First-principles data

* rhombohedral Hf4O5S3 (R3, No. 146): G₀W₀@r2SCAN smallest vertical quasi-particle gap at the G₀W₀ level with an r²SCAN reference 5.07 eV, lowest direct bandgap relative to the fundamental bandgap (one-shot GW from r2SCAN) 0.43 eV